DFT results

[PBEsol+D3(BJ)] ordered In₀.₅Al₀.₅Se, ultrathin sheet: electron affinity = 3.7 eV
[HSE06@PBE] CaCd2Sb2 (P-3m1), (10-11) surface, 7.1 Å film: electron affinity = 3.4 eV